Relaxed structures from a DFT study of the gas-phase ligand exchange NiCl2 + SiH(CH3)3 → NiHCl + SiCl(CH3)3

They can include metastable forms and fragments. Learned potentials proposed many of the starting structures.

The reactants' complex (3 C, 2 Cl, 10 H, 1 Ni and 1 Si atoms, triplet), relaxed in ωB97X-D3(BJ):
17
pbc="F F F"
Ni 1.65 -1.675 0.981
Cl 1.104 -1.443 3.021
Cl 2.138 -2.647 -0.845
C -0.492 1.676 1.041
H -1.484 2.069 0.766
H 0.23 2.506 0.991
H -0.538 1.317 2.081
Si -0.012 0.286 -0.092
H 1.401 -0.09 0.429
C -1.186 -1.152 0.017
H -1.324 -1.494 1.054
H -2.167 -0.818 -0.361
H -0.856 -2 -0.601
C 0.333 0.79 -1.845
H -0.597 1.116 -2.338
H 0.745 -0.061 -2.408
H 1.055 1.62 -1.891
